CH2CH(C)O(ads) → CH2CHO(ads) + C(ads) on Mo(321) by RPBE//rev-vdW-DF2 (remark: not checked against measurements) -> energy change of the surface reaction, each species adsorbed on its own -0.11 eV
the reaction CF3C(O)CHC(CF)O* → CC(O)CHC(CF3)O* + F* on Ru(0001) by optB88-vdW//rev-vdW-DF2 (remark: not checked against measurements) -> energy change of the surface reaction, each species adsorbed on its own -0.74 eV